DFT-r2SCAN predicts that an O atom (bonded to 4 In; 3.81 Å from the defect) at interstitial H (charge +1; as a hydroxyl; nearest metals Zn at 2.4 Å, Zn at 2.6 Å, In at 2.7 Å, In at 2.9 Å and In at 2.9 Å) in indium zinc oxide (amorphous, 2 In per 1 Zn) (remark: such values missed their lab check; a learned potential made the glass) has a quadrupole coupling C_Q of ¹⁷O of 2.80 MHz and a field-gradient asymmetry η of 0.71.
DFT-r2SCAN predicts that an O atom (neighbours Ga at 1.88 Å (which has 4 O), Ga at 1.88 Å (4 O), Ga at 1.89 Å (4 O); 2.84 Å from the defect) at an O vacancy holding one H (charge +1; as H on metal; the missing O was bonded to 1 Ga and 3 Zn; nearest metals Zn at 2.0 Å, Zn at 2.0 Å, Ga at 2.1 Å, Zn at 2.1 Å and Ga at 3.2 Å) in gallium zinc oxide (amorphous, 1 Ga per 1 Zn) (remark: such values missed their lab check; a learned potential made the glass) has a quadrupole coupling C_Q of ¹⁷O of 5.66 MHz and a field-gradient asymmetry η of 0.37.
DFT-r2SCAN gives an O atom (bonded to 1 In, 1 Ga and 1 Zn; 2.95 Å from the defect) at an O vacancy (charge +2; the missing O was bonded to 2 In, 1 Ga and 1 Zn; nearest metals In at 2.3 Å, Zn at 2.5 Å, Ga at 2.8 Å, In at 2.8 Å and Ga at 3.0 Å) in amorphous indium gallium zinc oxide with an atomic ratio of In:Ga:Zn = 1:1:2 (remark: such values missed their lab check; a learned potential made the glass) a quadrupole coupling C_Q of ¹⁷O of 4.44 MHz and a field-gradient asymmetry η of 0.14.
DFT-r2SCAN predicts that an O atom (bonded to 1 In and 3 Zn at 1.85 to 2.13 Å) in indium zinc oxide (amorphous, 1 In per 5 Zn) (quenched sample no. 3, free of defects) (remark: such values missed their lab check; a learned potential made the glass; the sign means little, as η is near 1) has a quadrupole coupling C_Q of ¹⁷O of -1.84 MHz and a field-gradient asymmetry η of 0.92.
DFT-r2SCAN predicts that an O atom (bonded to 3 Ga; 3.92 Å from the defect) at an O vacancy holding two H (charge +2; as one H on metal and a hydroxyl; the missing O was bonded to 3 Ga; nearest metals Ga at 1.8 Å, Ga at 1.9 Å, Ga at 2.3 Å, Ga at 3.0 Å and Ga at 3.7 Å) in amorphous Ga2O3 (remark: such values missed their lab check; a learned potential made the glass) has a quadrupole coupling C_Q of ¹⁷O of 7.10 MHz and a field-gradient asymmetry η of 0.58.
HSE06 on r²SCAN geometries gives an O atom (neighbours Ga at 1.89 Å (which has 4 O), Ga at 1.89 Å (4 O), In at 2.27 Å (5 O), In at 2.28 Å (6 O); 2.49 Å from the defect) at an O vacancy (charge +2; the missing O was bonded to 3 In and 1 Ga; nearest metals Ga at 2.3 Å, In at 2.6 Å, In at 2.6 Å, In at 2.6 Å and Zn at 2.7 Å) in amorphous indium gallium zinc oxide with an atomic ratio of In:Ga:Zn = 4:1:1 (remark: such values missed their lab check; a learned potential made the glass) a quadrupole coupling C_Q of ¹⁷O of 2.10 MHz and a field-gradient asymmetry η of 0.78.
HSE06 on r²SCAN geometries predicts that an O atom (of a hydroxyl; neighbours Ga at 1.91 Å (which has 5 O), Ga at 1.96 Å (5 O); H at 0.986 Å; 0.99 Å from the defect) at interstitial H (charge -1; as a hydroxyl; nearest metals Ga at 2.4 Å, Ga at 2.5 Å, Ga at 2.5 Å, Ga at 2.7 Å and Ga at 2.8 Å) in indium gallium oxide (amorphous, 1 In per 5 Ga) (remark: such values missed their lab check; a learned potential made the glass; metals trap two of the electrons, and in HSE06 such forms are almost never as stable as charge +1) has a quadrupole coupling C_Q of ¹⁷O of 6.82 MHz and a field-gradient asymmetry η of 0.52.
LAK on r²SCAN geometries predicts that an O atom (bonded to 1 Ga and 2 Zn; 3.34 Å from the defect) at an O vacancy (charge 0; the missing O was bonded to 1 Ga and 3 Zn; nearest metals Zn at 1.4 Å, Ga at 1.7 Å, Zn at 2.5 Å, Zn at 2.7 Å and Zn at 2.8 Å) in gallium zinc oxide (amorphous, 1 Ga per 2 Zn) (remark: such values missed their lab check; a learned potential made the glass) has a quadrupole coupling C_Q of ¹⁷O of 4.60 MHz.
HSE06 on r²SCAN geometries gives an O atom (bonded to 4 In; 2.83 Å from the defect) at an O vacancy holding one H (charge +1; as H on metal; the missing O was bonded to 4 In; nearest metals In at 2.1 Å, In at 2.1 Å, In at 2.4 Å, In at 2.5 Å and In at 3.5 Å) in amorphous-phase In2O3 (remark: such values missed their lab check; a learned potential made the glass) a quadrupole coupling C_Q of ¹⁷O of 1.39 MHz.
HSE06 on r²SCAN geometries predicts that an O atom (bonded to 1 In and 2 Ga at 1.88 to 2.15 Å) in amorphous In-Ga-Zn oxide (In:Ga:Zn = 2:3:1) (defect-free, quenched sample 3) (remark: such values missed their lab check; a learned potential made the glass) has a quadrupole coupling C_Q of ¹⁷O of 5.92 MHz.
DFT-r2SCAN gives an O atom (bonded to 2 In and 2 Ga at 1.93 to 2.47 Å) in indium gallium oxide (amorphous, 3 In per 1 Ga) (quenched sample no. 7, free of defects) (remark: such values missed their lab check; a learned potential made the glass) a quadrupole coupling C_Q of ¹⁷O of -2.41 MHz and a field-gradient asymmetry η of 0.86.
LAK on r²SCAN geometries predicts that an O atom (bonded to 2 In and 1 Zn; 3.16 Å from the defect) at interstitial H (charge -1; as H on metal; nearest metals In at 1.7 Å, Zn at 2.2 Å, Ga at 3.0 Å, In at 3.1 Å and In at 3.5 Å) in amorphous In-Ga-Zn oxide (In:Ga:Zn = 10:1:1) (remark: such values missed their lab check; a learned potential made the glass; usually not the lowest form at this charge; includes a lasting rearrangement of the glass) has a quadrupole coupling C_Q of ¹⁷O of 4.21 MHz.
HSE06 on r²SCAN geometries gives an O atom (neighbours Ga at 1.84 Å (which has 4 O), Ga at 1.98 Å (5 O), In at 2.14 Å (6 O); 2.47 Å from the defect) at interstitial H (charge -1; as H on metal; nearest metals Ga at 1.8 Å, In at 1.9 Å, Zn at 3.0 Å, In at 3.4 Å and In at 3.4 Å) in amorphous indium gallium zinc oxide with an atomic ratio of In:Ga:Zn = 3:1:1 (remark: such values missed their lab check; a learned potential made the glass; usually not the lowest form at this charge) a quadrupole coupling C_Q of ¹⁷O of 3.64 MHz and a field-gradient asymmetry η of 0.65.
DFT-r2SCAN gives an O atom (bonded to 4 Zn; 3.45 Å from the defect) at an O vacancy (charge +2; the missing O was bonded to 1 In and 3 Zn; nearest metals Zn at 1.6 Å, Zn at 2.2 Å, Zn at 2.2 Å, In at 3.2 Å and In at 3.3 Å) in indium zinc oxide (amorphous, 1 In per 2 Zn) (remark: such values missed their lab check; a learned potential made the glass; includes a lasting rearrangement of the glass) a quadrupole coupling C_Q of ¹⁷O of -1.71 MHz and a field-gradient asymmetry η of 0.67.
HSE06 on r²SCAN geometries gives an O atom (bonded to 2 In, 1 Ga and 1 Zn; 3.72 Å from the defect) at interstitial H (charge +1; as a hydroxyl; nearest metals Ga at 2.4 Å, Zn at 2.5 Å, In at 2.9 Å, Zn at 3.0 Å and Ga at 3.3 Å) in amorphous InGaZnO4 (cooled at 3 K/ps) (remark: such values missed their lab check; a learned potential made the glass) a quadrupole coupling C_Q of ¹⁷O of -1.80 MHz.
DFT-r2SCAN gives an O atom (bonded to 3 Ga at 1.86 to 1.96 Å) in indium gallium oxide (amorphous, 1 In per 1 Ga) (quenched sample no. 6, free of defects) (remark: such values missed their lab check; a learned potential made the glass) a quadrupole coupling C_Q of ¹⁷O of 3.97 MHz and a field-gradient asymmetry η of 0.71.
HSE06 on r²SCAN geometries predicts that an O atom (bonded to 2 In and 1 Ga; 2.99 Å from the defect) at an O vacancy holding one H (charge -1; as H on metal; the missing O was bonded to 4 In; nearest metals In at 2.1 Å, In at 2.2 Å, In at 2.3 Å, In at 2.4 Å and Ga at 2.7 Å) in indium gallium oxide (amorphous, 2 In per 1 Ga) (remark: such values missed their lab check; a learned potential made the glass; it may ionize in a larger cell; metals trap two of the electrons, and in HSE06 such forms are almost never as stable as charge +1) has a quadrupole coupling C_Q of ¹⁷O of 4.79 MHz.
DFT-r2SCAN gives an O atom (of a hydroxyl; neighbours In at 2.18 Å (which has 5 O), In at 2.21 Å (5 O); H at 0.970 Å; 0.97 Å from the defect) at interstitial H (charge -1; as a hydroxyl; nearest metals Ga at 2.3 Å, In at 2.5 Å, In at 2.5 Å, In at 2.8 Å and Ga at 3.1 Å) in indium gallium oxide (amorphous, 1 In per 2 Ga) (remark: such values missed their lab check; a learned potential made the glass; metals trap two of the electrons, and in HSE06 such forms are almost never as stable as charge +1; includes a lasting rearrangement of the glass) a quadrupole coupling C_Q of ¹⁷O of 7.20 MHz and a field-gradient asymmetry η of 0.70.
DFT-r2SCAN gives an O atom (bonded to 3 Ga; 2.95 Å from the defect) at an O vacancy holding one H (charge -1; as H on metal; the missing O was bonded to 2 Ga and 1 Zn; nearest metals Ga at 1.8 Å, Ga at 1.9 Å, Ga at 3.1 Å, Ga at 3.1 Å and Zn at 3.3 Å) in amorphous Ga-Zn oxide (Ga:Zn = 2:1) (remark: such values missed their lab check; a learned potential made the glass; metals trap two of the electrons) a quadrupole coupling C_Q of ¹⁷O of 4.61 MHz and a field-gradient asymmetry η of 0.64.
DFT-r2SCAN gives an O atom (bonded to 2 Ga and 1 Zn; 3.92 Å from the defect) at an O vacancy with one H 2.2 Å away (charge -1; as H on metal; the missing O was bonded to 2 Ga and 1 Zn; the metals nearest to the vacant site are Ga at 1.4 Å, Ga at 1.6 Å, Zn at 2.4 Å, Ga at 2.7 Å and Zn at 3.1 Å) in gallium zinc oxide (amorphous, 5 Ga per 1 Zn) (remark: such values missed their lab check; a learned potential made the glass; metals trap two of the electrons) a quadrupole coupling C_Q of ¹⁷O of 5.89 MHz and a field-gradient asymmetry η of 0.32.
LAK on r²SCAN geometries gives an O atom (bonded to 2 Ga and 1 Zn; 2.50 Å from the defect) at interstitial H (charge -1; as H on metal; nearest metals Ga at 1.6 Å, Zn at 1.8 Å, Ga at 2.8 Å, Ga at 2.9 Å and In at 3.1 Å) in amorphous indium gallium zinc oxide with an atomic ratio of In:Ga:Zn = 1:4:1 (remark: such values missed their lab check; a learned potential made the glass; usually not the lowest form at this charge; includes a lasting rearrangement of the glass) a quadrupole coupling C_Q of ¹⁷O of 4.63 MHz.
HSE06 on r²SCAN geometries gives an O atom (bonded to 1 In, 1 Ga and 1 Zn at 1.86 to 2.14 Å) in amorphous In-Ga-Zn oxide (In:Ga:Zn = 1:2:1) (defect-free, quenched sample 5) (remark: such values missed their lab check; a learned potential made the glass) a quadrupole coupling C_Q of ¹⁷O of 2.76 MHz.
DFT-r2SCAN gives an O atom (bonded to 2 In and 1 Ga at 1.91 to 2.11 Å) in amorphous In-Ga-Zn oxide (In:Ga:Zn = 3:2:1) (defect-free, quenched sample 3) (remark: such values missed their lab check; a learned potential made the glass) a quadrupole coupling C_Q of ¹⁷O of 3.44 MHz and a field-gradient asymmetry η of 0.28.
HSE06 on r²SCAN geometries gives an O atom (bonded to 1 Ga and 3 Zn at 1.88 to 2.10 Å) (the higher in coupling of 2 such) in amorphous indium gallium zinc oxide with an atomic ratio of In:Ga:Zn = 1:3:6 (quenched sample no. 8, free of defects) (remark: such values missed their lab check; a learned potential made the glass) a quadrupole coupling C_Q of ¹⁷O of 2.46 MHz.
HSE06 on r²SCAN geometries predicts that an O atom (bonded to 1 Ga and 3 Zn; 3.08 Å from the defect) at an O vacancy (charge 0; the missing O was bonded to 4 Zn; nearest metals Zn at 1.5 Å, Zn at 1.7 Å, Zn at 2.4 Å, Zn at 2.9 Å and Zn at 3.0 Å) in gallium zinc oxide (amorphous, 1 Ga per 5 Zn) (remark: such values missed their lab check; a learned potential made the glass; includes a lasting rearrangement of the glass) has a quadrupole coupling C_Q of ¹⁷O of -3.25 MHz.
HSE06 on r²SCAN geometries gives an O atom (bonded to 1 Ga and 2 Zn; 2.87 Å from the defect) at two interstitial H from a split H2 (charge 0; as one H on metal and a hydroxyl; the metals nearest to either H are Zn at 1.6 Å, In at 2.7 Å, In at 2.8 Å, Zn at 2.8 Å and In at 3.1 Å) in amorphous indium gallium zinc oxide with an atomic ratio of In:Ga:Zn = 2:1:2 (remark: such values missed their lab check; a learned potential made the glass) a quadrupole coupling C_Q of ¹⁷O of 4.78 MHz.
DFT-r2SCAN predicts that an O atom (bonded to 3 In and 1 Zn at 1.95 to 2.18 Å) in indium zinc oxide (amorphous, 1 In per 1 Zn) (quenched sample no. 7, free of defects) (remark: such values missed their lab check; a learned potential made the glass; the sign means little, as η is near 1) has a quadrupole coupling C_Q of ¹⁷O of -1.61 MHz and a field-gradient asymmetry η of 0.95.
LAK on r²SCAN geometries predicts that an O atom (bonded to 4 Zn; 3.96 Å from the defect) at interstitial H (charge -1; as a hydroxyl; nearest metals Zn at 2.5 Å, In at 2.5 Å, Zn at 2.6 Å, In at 2.7 Å and Zn at 2.7 Å) in indium zinc oxide (amorphous, 1 In per 3 Zn) (remark: such values missed their lab check; a learned potential made the glass; it may ionize in a larger cell; metals trap two of the electrons, and in HSE06 such forms are almost never as stable as charge +1) has a quadrupole coupling C_Q of ¹⁷O of -2.00 MHz.
HSE06 on r²SCAN geometries predicts that an O atom (bonded to 1 In and 3 Zn; 3.32 Å from the defect) at an O vacancy holding one H (charge +1; as H on metal; the missing O was bonded to 2 In and 2 Zn; nearest metals Zn at 1.8 Å, In at 2.2 Å, In at 2.2 Å, Zn at 2.9 Å and Zn at 3.5 Å) in amorphous In-Ga-Zn oxide (In:Ga:Zn = 5:1:3) (remark: such values missed their lab check; a learned potential made the glass) has a quadrupole coupling C_Q of ¹⁷O of 0.71 MHz.